Computed values

Within GGA-PBEsol, a free-standing 2D crystal of In$_{2}$Ga$_{4}$Se$_{3}$S$_{3}$ (uniaxially strained by +1.5% along a shortest lattice vector) is found to have an a-axis length of 3.794 Å, a unit-cell parameter b of 19.38 Å, an average nearest-neighbor distance of 2.406 Å, a thickness excluding van der Waals radii of 4.940 Å, a longest Ga–X distance (X = first-shell neighbor) of 2.602 Å and a lateral strain ε$_{lat}$ (in-plane) of -0.381 %.